Calculated properties

Formula & Space group & Case & Functional & Net spin on the atom (in its Voronoi cell) [electrons] \\
\hline
hexagonal La$_{2}$O$_{3}$ & No. 164 & complex of an O monovacancy and a substitutional F impurity at the O site, charge -1, spin 1, on the O site with 6 La at a mean 2.73 Å and the O site with 4 La at a mean 2.39 Å, about Cs symmetry, nucleus: La with 6 O at 2.38 to 2.85 Å, 3.68 Å from the atom with the most spin & PBEsol on HSE06 geometries & 0.146 \\
monoclinic O$_{2}$Zr & No. 14 & substitutional Ta impurity at the Zr site, charge 0, spin 1/2, about C1 symmetry, nucleus: Zr with 7 O at 2.06 to 2.27 Å, 3.47 Å from the atom with the most spin & r2SCAN on HSE06 geometries & 0.018 \\